TiHf5NbC7 [Cm], neutral Nb-on-Hf antisite (site 5 of 5), 42-atom cell / PBEsol / density of states within about 0.4 eV of the Fermi level: 0.210 states/eV per atom
MgFeRhPt [F-43m], (110) slab, slab thickness = 4.3 Å / PBEsol+DMFT / computed band gap: 0.00 eV
CoGaGe [P4/nmm], (100) surface, 11.8 Å film / LDA / density of states within about 0.2 eV of the Fermi level: 0.465 states/eV per atom / largest spin moment on one atom: 0.000 μB / spin polarisation near the Fermi level: 7.80 %
Li2PdBr6 [P-31m], sheet, 4 layers / HSEsol / ionization potential: 7.90 eV
AlIn2As3 [Cmc2_1] / r2SCAN / hole mass (harmonic mean over directions): 0.164 m_e / shear modulus (Hill average): 33.06 GPa / Young's modulus (Hill average): 84.51 GPa / energy of mixing from InAs and AlAs in the P63mc structure: -0.164 meV/atom / Poisson's ratio (Hill average): 0.278 / Vickers hardness (empirical estimate): 4.992 GPa
BaAu2AgGa [I-4m2] / PBEsol / lowest optical phonon at the zone centre (negative if imaginary): 38.30 cm⁻¹
Ga2Al2PAs3 [Cm] / HSE06 / computed widest gap near the Fermi level: 1.988 eV / computed gap between filled and empty levels: 1.988 eV
AgAlO2 [I-42d], (110) slab, slab thickness = 7.0 Å / PBEsol / computed smallest direct gap: 1.499 eV
ordered Hf0.5Ti0.5Br3 [P-31m] / rVV10 (remark: doubtful) / largest spin moment on one atom: 0.326 μB
CuSO4 [P21/m], sheet, 2 layers / HISS (remark: not the ground state) / computed band gap: 4.51 eV
HfTaS2Se2 [C2/m], phosphorus on the sulfur site, sublattice concentration 1/12 / r²SCAN+SOC / density of states within about 0.4 eV of the Fermi level: 0.346 states/eV per atom
LaTaN2O [Pmc2_1], neutral native oxygen interstitial, 40-atom simulation cell, with respect to the elemental phases / r2SCAN / defect formation energy: -0.45 eV
Zr3N2 [R3m], neutral nitrogen vacancy (site 2 of 2), 35-atom supercell / PBEsol / density of states within about 0.4 eV of the Fermi level: 0.608 states/eV per atom
HfRhP [P31m], neutral phosphorus vacancy (next to 6 Hf and 3 Rh), 27-atom supercell / HSE06 / density of states within about 0.4 eV of the Fermi level: 0.366 states/eV per atom
Ti5Mo [P-1], (001) surface, 19.8 Å film / optPBE-vdW (remark: doubtful: it includes the strain energy of another functional's geometry) / surface energy: 1.86 J/m²
SrAl4O7 [C2/c], sodium on the strontium site, sublattice concentration 1/4 / PBEsol / net spin moment of the cell: 1 μB / largest spin moment on one atom: 0.319 μB
Pt7Cu2 [P-31m], iron on the copper site, sublattice concentration 1/6 / r2SCAN / lattice constant a: 4.742 Å / lattice constant c: 6.755 Å / mean distance from the doped site to its 12 nearest neighbours: 2.714 Å / change in volume per atom: 0.255 %
Ag9Zn2Ga [P4/mmm], neutral zinc antisite on the silver site (site 4 of 4), 24-atom simulation cell, with respect to the elemental phases / r²SCAN+D4 / defect formation energy: -0.05 eV
YHf5In8 [Cmmm], short dopant–dopant distance / PBEsol (remark: doubtful: the result may have an error that comes from the set-up or the analysis) / interaction energy of the pair (negative for attraction): -0.182 eV
Cu4ZrSnS6 [Cm] / r2SCAN (remark: doubtful: the cell and its end members may not have kept one structure) / energy of mixing from Cu2SnS3 and Cu2ZrS3 in the Imm2 structure: 44.98 meV/atom
ordered Cd0.25Zn0.75Se [Cm], gallium on the cadmium site, sublattice concentration 1/4 / r2SCAN / lattice constant a: 15.16 Å / lattice constant b: 4.066 Å / lattice constant c: 7.102 Å / mean distance from the doped site to its 4 nearest neighbours: 2.537 Å / change in volume per atom: -0.232 %
Mg3Ir2PtIn3 [P-62m], neutral platinum antisite on the iridium site, 27-atom simulation cell, with respect to the elemental phases / PBEsol / defect formation energy: -0.88 eV
Mg7In2 [P-31m], (10-10) surface, 9.5 Å film / WC / work function: 3.27 eV
CuNi3Al6 [Amm2] / HISS (remark: doubtful: the cell and its end members may not have kept one structure) / energy of mixing from Ni2Al3 and Cu2Al3 in the I4/mmm structure: -0.028 meV/atom
Ba2SrCaSe3S [P1] / PBEsol / volume: 30.4 Å³ per atom
CdZnSeTe [Cc] / HSE06 / computed band gap: 1.68 eV
Hf2ZrSiC4 [P3m1], (11-20) slab, slab thickness = 3.5 Å / HSE06 / mean distance to the nearest neighbour: 1.977 Å / distance between the film's outermost nuclei: 1.955 Å / shortest distance between two atoms: 1.797 Å
NiV2O6 [Amm2] / r²SCAN+rVV10 / net moment: 0.22 μB per atom
AgOF [C2/m], (010) slab, slab thickness = 9.6 Å / r2SCAN / ionization potential: 5.70 eV
Pt2Sn3 [R-3c], lead on the tin site, sublattice concentration 1/18 / PBEsol / substitution energy: 0.58 eV
ordered CdS0.5Te0.5 [Pmc2_1], (010) slab, slab thickness = 7.5 Å / MS1 (remark: doubtful: it includes the strain energy of another functional's geometry) / surface energy: 0.22 J/m²
Ba2LuScAu2Te6 [C2/m] / LDA (remark: doubtful: the gap is so narrow that the bands may be inverted) / mean electron mass: 0.48 electron masses